Calculated properties

crystal, symmetry, system, method, remark, result
Ga1 In2 Pd2, P-3m1, -, r²SCAN, -, bulk elastic modulus 113 GPa
Al1 Te1, R3m, -, r²SCAN+rVV10, -, cell volume per atom 31.3 Å³/atom
B4 Be3 Li1 N1, P-6m2, -, r²SCAN, -, rigidity modulus 121 GPa; modulus of elasticity 285 GPa
Cu1 F1 O4 Sr3, P4/mbm, -, r²SCAN+U, -, ρ 5.31 g/cm3; signed distance to the hull of all other phases (positive above) 6 meV/atom
Co3 Mn1, I4/mmm, -, r²SCAN, -, bulk elastic modulus 185 GPa
Hg2Zn, I4/mmm, -, r²SCAN, -, ρ 11.99 g/cm3; E_coh per atom 0.69 eV per atom; N(EF) 0.276 per eV per atom
As1 Ta9, Cmcm, -, "r²SCAN+rVV10, for the best-conducting or the mean polarisation", above a zero of ε1 at 1.77 eV that is too damped to count, energy ħω_pl of the lowest plasma resonance (highest-conductivity or mean polarisation) 21.71 eV
Gd2Ir3Zn, R-3m, -, r²SCAN, -, formation energy per atom -0.74 eV per atom
Lu2 O12 W3, Pm, -, r²SCAN, -, ρ 4.60 g/cm3; signed distance to the hull of all other phases (positive above) 63 meV/atom; E_coh per atom 6.69 eV per atom
As6 Ba3 Cd4 Mg2, I4/mmm, -, HSE06+D3, -, cell volume per atom 24.6 Å³/atom
Ba2 O6 Ta1 Ti1, Fm-3m, -, GGA-PBEsol, -, net magnetic moment μ 0.00 Bohr magnetons per atom
HoNbO3, P21, -, r²SCAN+U, 4f levels left out, computed direct band gap 1.65 eV
Zr6WN8, Fm-3m, -, r²SCAN, the magnetic order is undecided, net magnetic moment μ 0.03 Bohr magnetons per atom
Se1 Tc2 Ti1, P4/nmm, -, r²SCAN, -, cell volume per atom 16.9 Å³/atom
Ba3 Be1 S3 Te2, P63/mcm, -, r²SCAN+rVV10, -, formation energy per atom -1.75 eV per atom
Al1 In1 Mg1 O8 Zn4, Pm, "temperature: 300, carriers: electrons, doping: 19", r²SCAN's bands with HSE06's correction to the gap (without spin-orbit coupling), -, computed E_CBM − E_VBM of the bands used 2.95 eV
B3 Ca4 Ho1 O10, Cm, -, r²SCAN, -, cell volume per atom 12.3 Å³/atom
ordered Hf0.25Zr0.75MnFe4, P-43m, -, r²SCAN, -, ρ 7.90 g/cm3; signed distance to the hull of all other phases (positive above) 4 meV/atom; E_coh per atom 4.74 eV per atom; N(EF) 0.86 per eV per atom
O12 Pb1 W4, Im-3m, -, r²SCAN, -, unscreened plasma frequency ωp from the r²SCAN functional 4.39 eV; electrical resistivity of a square nanowire 8 nm wide at 300 K (r2SCAN) 28.7 μΩ-cm; phonon-limited resistivity at 77 K from the Ziman formula (r2SCAN) 1.27 μΩ-cm; Drude relaxation time at 300 K 17.3 fs; temperature coefficient of the phonon-limited resistivity at 300 K in r2SCAN 0.482 % per K; resistivity anisotropy ρ_max/ρ_min (r2SCAN) 1.00
Bi1 Mg1 S4 Si1, P4/nnc, -, r²SCAN, -, rigidity modulus 14 GPa; modulus of elasticity 34 GPa
As4 Cd1 In2 Si1, I-42m, -, r²SCAN+rVV10, -, "κ_lat along the a axis at 300 K from the phonon Boltzmann equation in r2SCAN 8.91 W m⁻¹ K⁻¹; κL along b at 300 K (r2SCAN, phonon BTE) 8.91 W m⁻¹ K⁻¹; c-axis lattice thermal conductivity at 300 K from the Boltzmann transport equation with r2SCAN 7.85 W m⁻¹ K⁻¹; phonon mean free path at which the normalized cumulative κL reaches 0.5 (BTE with r2SCAN, T = 300 K) 185.8 nm; Tr(κL)/3 of the isotopically pure material at 300 K (BTE, r2SCAN functional) 8.63 W m⁻¹ K⁻¹; Γ_4ph/Γ_total of heat-carrying phonons at 300 K (r2SCAN, BTE) 15.5 %"
B1 Lu1 O3, Imma, -, PBE0, -, net magnetic moment μ 0.00 Bohr magnetons per atom
As1 In1 Na1 Sb3, Pnma, -, r²SCAN, -, ρ 5.17 g/cm3; signed distance to the hull of all other phases (positive above) 9 meV/atom; E_coh per atom 2.60 eV per atom
Ge3Si, P3m1, "wavelength: 940, thickness: 600, diameter: 5, bias: 1.2, gap: G0W0, bands: hse06", "G₀W₀@r²SCAN, with r²SCAN's spin-orbit correction", -, computed photodiode band gap 0.66 eV